Crystal  System  Functional  Remark  ¹¹B nuclear quadrupole coupling eQV_zz/h [MHz]  Atomic spin population (Voronoi partitioning) [electrons]
c-BN  H interstitial next to a substitutional Mg impurity at the B site, charge +1, spin 1/2, about Cs symmetry, nucleus: B with 4 N at 1.52 to 1.57 Å, 1.52 Å from the atom with the most spin  r2SCAN on HSE06 geometries  probably depends on the cell's size  0.27  -0.003